[HSE06 on r2SCAN geometries] amorphous InGaZnO4 (cooled at 270 K/ps), O atom (bonded to 1 Ga and 3 Zn; 3.86 Å from the defect) at an O vacancy holding one H (charge +1; as H on metal; the missing O was bonded to 2 In and 2 Ga; nearest metals Ga at 1.8 Å, In at 2.1 Å, Ga at 2.3 Å, In at 2.5 Å and In at 3.6 Å) (remark: such values missed their lab check; a learned potential made the glass): quadrupole coupling C_Q of ¹⁷O = 2.74 MHz